Calculated properties

* Dy₂CoGa₆ (Fm3̄m, no. 225): r2SCAN (remark: 4f moments left out) magnetic moment 0.0 μB per atom
* Zr₁₅VO₃₂ (P1, no. 1): r2SCAN lowest optical vibration at Γ 86 cm⁻¹